Calculated properties

When a Hf atom (bonded to 1 H at 2.00 Å and 6 O at 2.06 to 2.48 Å; bonded to the added H; 2.7 Å into the orthorhombic Hf0.5Zr0.5O2 from the electrode's outer plane that the polarization points away from) at interstitial H (1.8 Å into the orthorhombic Hf0.5Zr0.5O2 from the electrode's outer plane that the polarization points away from) in a stack of orthorhombic Hf₀.₅Zr₀.₅O₂ thin film between (111)-oriented TiN electrodes is calculated with LAK ΔSCF on r²SCAN geometries (remark: atoms' shifts narrowly missed their lab check; one small model of the interface; the stack's own moments are left out; a final state screened by an electron from the metal, up to 1 eV under the poorly screened one; the oxide's binding energies are probably too high), the Hf 4f BE shift vs. HfF₄(g) (solid from EF, gas from E_vac) is -8.72 eV.
When a Hf atom (bonded to 6 O at 2.14 to 2.48 Å and 1 Hf at 3.08 Å; 2.1 Å from the defect's centre; 3.1 Å into the monoclinic HfO2(010) from the electrode's outer plane) at an O vacancy (4.4 Å into the monoclinic HfO2(010) from the electrode's outer plane) in a stack of TiN(001)/m-HfO₂(010)/TiN(001) stack is calculated with PBEsol ΔSCF on r²SCAN geometries (remark: atoms' shifts narrowly missed their lab check; one small model of the interface; the stack has a lower, rebuilt form; the oxide's binding energies are probably too high), the Hf 4f BE shift vs. HfF₄(g) (solid from EF, gas from E_vac) is -9.17 eV.
We ran PBEsol ΔSCF on r²SCAN geometries on a Hf atom (bonded to 5 O at 2.03 to 2.29 Å and 1 N at 2.14 Å; bonded to the added N; 3.0 Å into the amorphous HfO2 from the electrode's outer plane) at N on O's site (2.1 Å into the amorphous HfO2 from the electrode's outer plane) in a stack of amorphous HfO2 between TaN(001) electrodes with 4.8 more O per nm² (remark: atoms' shifts narrowly missed their lab check; one small model of the interface; the stack has a lower, rebuilt form; includes a wider rearrangement of the stack; the oxide's binding energies are probably too high) and found that its Hf 4f BE shift vs. HfF₄(g) (solid from EF, gas from E_vac) is -8.69 eV.
We ran LAK ΔSCF on r²SCAN geometries on a Hf atom (bonded to 4 O at 1.96 to 2.47 Å, 1 Cl at 2.95 Å, 1 Al at 2.99 Å and 1 Ti at 3.24 Å; bonded to the added Cl; 2.6 Å into the monoclinic HfO2(001) from the electrode's outer plane) at Cl on O's site (2.2 Å into the monoclinic HfO2(001) from the electrode's outer plane) in a stack of monoclinic HfO₂(001) film with Ti₃AlC(001) top and bottom electrodes (remark: atoms' shifts narrowly missed their lab check; one small model of the interface; the stack's own moments are left out; a final state screened by an electron from the metal, up to 1 eV under the poorly screened one; the oxide's binding energies are probably too high) and found that its Hf 4f BE shift vs. HfF₄(g) (solid from EF, gas from E_vac) is -8.86 eV.